InPt6Mg5 [Immm] by optPBE-vdW -> mean atomic volume 16.4 Å3/atom
Ga6NP3As2 [Pm] by PET-MAD-S 1.6 (machine-learned potential) -> Hill-averaged shear modulus GH 50.15 GPa, Young's modulus E in the Hill approximation 124.8 GPa, ν_VRH 0.244, empirical Vickers hardness estimate 7.573 GPa, aggregate compressional wave velocity VP 5.540 km s⁻¹, vt (polycrystal) 3.223 km s⁻¹
NiAl7 [Fm-3m], Cu substituting for Ni, 1 in 4 by rVV10 -> electronic DOS in a window of about ±0.4 eV centered on the Fermi energy 0.424 states/eV per atom
CdTlSb, (010)-oriented film, approx. thickness 10 Å, In instead of the outermost Tl by PBEsol -> mean nearest-neighbour (NN) spacing 2.931 angstrom, thickness t measured between outermost atomic centres 7.645 angstrom, substituent–host NN distance in the slab 3.196 angstrom
BiSnAg2Au2 [I4mm] by PBEsol -> mean atomic volume 20.6 Å3/atom
Hg2OCl [P-1], In substitutional on Hg (2-fold site), 1 out of 16 by LDA -> theoretical largest Eg near the Fermi energy 1.437 eV, theoretical energy of the lowest unoccupied state relative to the highest occupied state 0.000 eV
Sc4As3Se [Cmmm], neutral As vacancy (site 2 of 2), 32-atom host supercell, chemical potentials taken from the elemental phases by r2SCAN+D3(BJ)-ATM (remark: doubtful: it includes the strain energy of another functional's geometry) -> defect formation energy 3.95 eV
Mo3Ti3Ge2Si [P-62m], (10-10) surface, 6.0 Å thick by r2SCAN -> electronic DOS in a window of about ±0.2 eV centered on the Fermi energy 0.863 states/eV per atom
PtNa2S2 [Immm], (010) surface, 13.2 Å thick by PBEsol -> conduction band minimum below the vacuum level 4.12 eV
Ir2TaZr [P4/mmm], (110) surface, 6.3 Å thick by HSE12s -> electronic DOS in a window of about ±0.2 eV centered on the Fermi energy 0.674 states/eV per atom
AlV4Se8 [F-43m], (001) surface, 15.1 Å thick by PBEsol+DMFT -> largest screened d-shell local moment in the paramagnetic phase 2.395 Bohr magnetons, largest instantaneous d-shell magnetic moment 2.757 Bohr magnetons
ScLa2 [R32] by r2SCAN -> mean atomic volume 32.8 Å3/atom
Al5Cu2NiIr2 [Amm2], Cd substitutional on Al (next to 6 Al, 6 Cu and 2 Ni), 1 out of 20 by PBEsol -> energy of substitution 0.71 eV
AuNiPd2 [R-3m], (10-10) surface, 4.8 Å thick by PBEsol+SOC (remark: doubtful: it includes the strain energy of another functional's geometry) -> γ_surf 1.69 J m-2
Y3Sb2Te [P-3m1], (11-20) surface, 8.6 Å thick by r2SCAN+D3(BJ)-ATM -> electronic DOS in a window of about ±0.2 eV centered on the Fermi energy 0.502 states/eV per atom
Cs3PdH5 [P4/mbm], neutral H vacancy (6-fold site), 36-atom cell, from the pure elements by mBEEF (remark: doubtful: it includes the strain energy of another functional's geometry) -> defect formation energy 1.14 eV
In2AuPd8 [Immm] by PBEsol -> lowest zone-center optical phonon frequency (negative if imaginary) 51.92 cm^-1
Ni5Ga2Si [I4/mmm] by BEEF-vdW (remark: doubtful: the average over energy may be far from the value at the Fermi level itself, and can even change the other way) -> electronic DOS in a window of about ±0.4 eV centered on the Fermi energy 0.586 states/eV per atom
Ni3YSi2 [P6/mmm] by r2SCAN-L -> electronic DOS in a window of about ±0.4 eV centered on the Fermi energy 0.656 states/eV per atom
gahnite (Al2ZnO4) by EV93 -> theoretical largest Eg near the Fermi energy 4.500 eV, theoretical energy of the lowest unoccupied state relative to the highest occupied state 4.500 eV
LaYGeSe [R3m], (11-20) surface, 8.4 Å film by HSE12s -> conduction band minimum below the vacuum level 3.48 eV
Fe5Co3PdNi [P4mm], (110) surface, 5.7 Å film by HSE06 (remark: doubtful: it includes the strain energy of another functional's geometry) -> γ_surf 2.09 J m-2
Cr3Ta4 [Cmmm], Nb substitutional on Ta (15-fold site), 1 out of 16 by r2SCAN+SOC (remark: doubtful: it includes the strain energy of another functional's geometry) -> energy of substitution 0.16 eV
Cd4MgSeTe4 [Cm], neutral interstitial Mg, 30-atom simulation cell by M06-HF -> theoretical energy of the lowest unoccupied state relative to the highest occupied state 4.552 eV